First-principles data

Crystal & Symmetry & Case & Functional & Remark & Weakest principal silicon-29 hyperfine coupling [MHz] & Median-magnitude eigenvalue of A(²⁹Si) [MHz] & Largest-magnitude principal value of the ²⁹Si hyperfine tensor [MHz] \\
\hline
Si2N2O & Cmc21 & Al on Si's site next to a vacancy of N, charge +1, spin 1/2, about C1 symmetry, nucleus: Si with 1 O at 1.59 Å and 2 N at 1.69 to 1.70 Å, with the most spin & DFT-HSE06 & this charge is never the stable one; not fully relaxed; the isotropic part lacks core polarization & -207 & -208 & -292 \\
beta-Si3N4 & P63/m & interstitial Ti, charge 0, spin 1, about Ci symmetry, nucleus: Si with 4 N at 1.73 to 1.74 Å, 3.47 Å from the atom with the most spin, mean of 2 alike, the lower in isotropic coupling's size of 2 such & DFT-HSE06 & this charge is never the stable one; the isotropic part lacks core polarization & -1.20 & -2.31 & -3.32 \\
zircon-type ZrSiO4 & - & vacant Zr site, charge -3, spin 1/2, about Cs symmetry, nucleus: Si with 4 O at 1.58 to 1.66 Å, 3.24 Å from the atom with the most spin & DFT-HSE06 & this charge is never the stable one; the state is in doubt; the isotropic part lacks core polarization & -0.06 & 0.96 & 1.05 \\
HfSiO4 & I41/amd & P on Si's site, charge 0, spin 1/2, about C2 symmetry, nucleus: Si with 4 O at 1.62 to 1.63 Å, 5.5 Å from the atom with the most spin, mean of 2 alike & DFT-HSE06 & this charge is never the stable one; the isotropic part lacks core polarization & -1.31 & -1.39 & -1.95 \\
3C-SiC & - & vacant C site, 3C polytype, charge +1, spin 1/2, about Cs symmetry, nucleus: Si with 3 C at 1.86 to 1.90 Å, 3.04 Å from the atom with the most spin & DFT-HSE06 & the isotropic part lacks core polarization & -88.7 & -91.0 & -136 \\
diamond cubic Si & - & substitutional Ni atom, charge -1, spin 1/2, about Cs symmetry, nucleus: Si with 1 Ni at 2.23 Å and 3 Si at 2.31 to 2.40 Å, 2.23 Å from the atom with the most spin & DFT-HSE06 & not the lowest state that a search found; the ground state is unsure; the isotropic part lacks core polarization & 28.2 & 28.4 & 39.1 \\
low quartz (SiO2) & - & interstitial Cu atom, charge +2, spin 1/2, about C1 symmetry, nucleus: Si with 4 O at 1.57 to 1.69 Å, 2.76 Å from the atom with the most spin, the higher in isotropic coupling's size of 2 such & DFT-HSE06 & the isotropic part lacks core polarization & 2.87 & 3.99 & 4.77 \\
zinc blende SiGe & F-43m & silicon–germanium divacancy, an ordered alloy, charge +1, spin 1/2, about Cs symmetry, nucleus: Si with 3 Ge at 2.39 to 2.40 Å, with the most spin & DFT-HSE06 & the isotropic part lacks core polarization & -230 & -231 & -371 \\